With r²SCAN+rVV10, we obtain for one Ru atom on a substrate-free GaS single layer with an isolated S vacancy in the uppermost S plane (at the transition state for passing through) (remark: the highest hop lies on one face, not in the crossing) a height above the mid-plane of the sheet of -3.79 angstrom, a Bader charge of Ru of 0.32 e, a Hirshfeld-partitioned spin magnetization on Ru of 1.85 Bohr magnetons, a total spin moment M_tot of 2 Bohr magnetons, a distance of closest approach between Ru and S atoms of 2.31 angstrom and a sheet distortion energy (E_dist) of 0.19 eV.

Calculations on interstitial C at the asymmetric 53° grain boundary (12 -10 -2 3)/(-4 -6 10 13) in hcp Ru (site ranked 3 of 123 from the most stable by a learned potential, 0.77 solute atoms per nm²) with PBEsol + Landauer transport (remark: the same calculation in r2SCAN missed its lab check on pure metals' clean boundaries) yield a solute contribution to the specific grain boundary resistance of -0.007 fΩ m², a RA product of 0.781 fΩ m², an average reflection probability of electrons arriving from the (12 -10 -2 3) grain of 51.6 %, an average reflection probability of electrons arriving from the (-4 -6 10 13) grain of 58.8 % and a conductance per area from the Landauer formula of 0.7071 ×10¹⁵ S/m².

Calculations on TiF4 adsorbed on OH-terminated amorphous Al2O3 (7.2 OH nm⁻²) (coverage 0.90 per nm², intact) with r²SCAN+rVV10 (remark: partly dissociated, with a bond stretched by over 18%; one small patch, and a learned potential made the glass; the surface is metastable, as it has a lower form; a bond of the surface opens) yield a closest bonding distance of adsorbate Ti to surface O of 2.22 angstrom, a closest bonding distance of adsorbate F to surface Al of 1.79 angstrom and a maximum adsorption-induced Ti–F bond length change of 0.344 angstrom.

With transition-state theory on HSE06-D3(BJ)//r²SCAN+rVV10, we obtain for the reaction O-H* + Ru(acac)2(CO)2 → O-Ru(acac)(CO)2* + Hacac (Ru(acac)2(CO)2 = bis(acetylacetonato)dicarbonylruthenium) on amorphous WO3 with 4.1 × 10¹⁴ OH/cm² (model of W native oxide) (1.46 nm² cell, gas at 10 Pa) (remark: r2SCAN+rVV10 missed its lab check on sticking probabilities; a higher saddle may lie on the way; one patch of a glass that a learned potential made; the saddle covers only part of the step) a log10 of the site-normalized net reaction rate in s⁻¹ at 150 °C, with competing channels neglected of 3.9, a log10 of the site-normalized net reaction rate in s⁻¹ at 250 °C, with competing channels neglected of 2.8, a log10 of the site-normalized net reaction rate in s⁻¹ at 350 °C, with competing channels neglected of 1.9 and a log10 of the site-normalized net reaction rate in s⁻¹ at 450 °C, with competing channels neglected of 1.2.

Calculations on an O atom (bonded to H and C, and to Mo of the surface) of intact adsorbed acetic acid on bare Mo(110) (coverage 0.89 per nm²) with PBEsol ΔSCF on r²SCAN+rVV10 geometries (remark: not checked against measurements) yield an O 1s CLS with the bare substrate's work function added, vs. gaseous AcOH (O site bonded to H and C) of -1.82 eV.

With DFT-PBEsol, we obtain for H at the coincidence interface of Mo(110) with Si-terminated 3C-SiC(111) (one solute atom per 0.84 nm², matched at 6:5 surface cells, rotated by 19.5°, SiC strained by 2.3% and 0.2%) (remark: the same calculation in r2SCAN missed its lab check; an idealized interface, with no sites tried inside the SiC; includes a transfer of charge that parted faces wouldn't have) a Rice-Wang embrittlement energy per solute atom, signed negative for embrittlers and positive for cohesion enhancers, solute ending up on the SiC fracture surface of -1.24 eV.

Calculations on (Ga, La)-codoped w-AlN with Ga on 16.7% and La on 16.7% of cation sites (stress-free, one quasi-random Al32Ga8La8N48 cell) with r²SCAN+rVV10 (remark: not checked against measurements) yield a unit-cell parameter a of 3.256 angstrom and a lattice parameter c of 5.215 angstrom.

With DFT-r2SCAN, we obtain for a Si_{Hf} center in monoclinic hafnium oxide in No. 14 (charge 0) a Bader charge of one O atom 3.4 Å from the defect center (lower value of the 2 types at that distance) of -1.36 e, a Bader charge of one O atom 3.4 Å from the defect center (higher value of the 2 types at that distance) of -1.29 e, a QTAIM charge of a single Hf atom 3.4 Å away from the defect centre of 2.65 e, a QTAIM charge of a single Hf atom 3.5 Å away from the defect centre of 2.66 e, a QTAIM charge of a single O atom 3.5 Å away from the defect centre of -1.29 e and a q_Bader(Hf) averaged over 2 atoms 3.6 Å from the defect center of 2.66 e.